compound  space group  method  remark  formation energy [eV atom⁻¹]
LaAu₂Cd  Fm-3m  GGA-PBEsol  -  -0.64
SrBO₃  P1  LAK  doubtful: it includes the strain energy of another functional's geometry  -2.64
TiAu₄  I4/m  r2SCAN+rVV10  -  -0.31
Sc6AlGaSi4  C2/m  PET-OMat-S (machine-learned potential)  -  -0.67
NbSn₂  I4/mmm  BEEF-vdW  doubtful: it includes the strain energy of another functional's geometry  -0.02
NaIn₂GaCl₄  P2/m  DFT-LDA  -  -1.09
GeSn2Se6  C2/m  HSE06+D3(BJ)  doubtful: it includes the strain energy of another functional's geometry  -0.34
B₆Sb₅P  P31m  GGA-PBEsol  -  0.26